Calculated properties

* RbCuMoCl6 [C2]: r²SCAN+U+rVV10 average electron effective mass 21.00 m_0
* FrMgNiF6 [Imma]: r²SCAN+U average electron effective mass 4.70 m_0
* monoclinic La3ScS6 [P21/m]: r²SCAN+rVV10 average electron effective mass 0.83 m_0
* triclinic TaH6C2O2Br3 [P-1]: r²SCAN+rVV10 average electron effective mass 20.00 m_0